Simulation summary

wurtzite ZnO (P63mc), Ce on Zn's site, charge +2, no free-carrier scattering, 1e20 defects/cm³
functional: r2SCAN + T-matrix and Boltzmann transport
remark: this method missed its lab check on dopants that give free carriers
mean phonon-defect scattering rate from the mass change alone (1.5 THz): 2.1 ns⁻¹
mean phonon-defect scattering rate from the mass change alone (2 THz): 13 ns⁻¹
mean phonon-defect scattering rate from the mass change alone (3 THz): 27 ns⁻¹
mean phonon-defect scattering rate from the mass change alone (4 THz): 20 ns⁻¹

zinc indium gallium oxide ZnInGaO4 (R3m), Al substitutional on Zn (Al_Zn), ordered model, q = +1, n_def = 1×10²⁰ cm⁻³, without phonon-carrier scattering
functional: r2SCAN + T-matrix and Boltzmann transport
remark: this method missed its lab check on dopants that give free carriers; the real, disordered material conducts heat much less well
mean phonon-defect scattering rate from the mass change alone (1.5 THz): 0.17 ns⁻¹

β-Ga2O3, Cd substitutional on Ga (Cd_Ga), 1×10²⁰ defects per cm³ on octahedral gallium sites, each of charge -1, ignoring scattering by free electrons and holes
functional: PBEsol (partly with r2SCAN force constants) + T-matrix and Boltzmann transport
remark: the same calculation in r2SCAN missed its lab check on dopants that give free carriers
mean phonon-defect scattering rate from the mass change alone (1.5 THz): 0.22 ns⁻¹
mean phonon-defect scattering rate from the mass change alone (2 THz): 1.0 ns⁻¹
mean phonon-defect scattering rate from the mass change alone (3 THz): 10 ns⁻¹
mean phonon-defect scattering rate from the mass change alone (4 THz): 21 ns⁻¹
mean phonon-defect scattering rate from the mass change alone (6 THz): 9.5 ns⁻¹